Calculated properties

Q: What does DFT-r2SCAN give for the Hf3ZrO8(102) surface in #2 (terminated by 4 O over 2 O, from the bulk band edges)?
A: The EA is 1.83 eV.

Task: estimate the DFT-HSE06 result for N_O–Mg_Ti in anatase (TiO2).
Answer: complex binding energy for Mg_Ti′′ + N_O^{••••} -> (Mg_Ti-N_O)^{••} (> 0 is attractive) 1.04 eV, complex binding energy for Mg_Ti′′ + N_O^{••} -> (Mg_Ti-N_O)^{×} (> 0 is attractive) 0.60 eV and complex binding energy for Mg_Ti′′ + N_O′ -> (Mg_Ti-N_O)′′′ (> 0 is attractive) -0.53 eV